Simulation summary

1. orthorhombic Ni2Fe4Sr3Ge6 (space group Immm, no. 71): PBE mean atomic volume 18.1 Å³/atom
2. tetragonal HfSe2 (space group I-42d, no. 122): HSE06@PBE calculated band gap 2.95 eV [lab value: HfSe2 (P-3m1): band gap = 1.1 eV]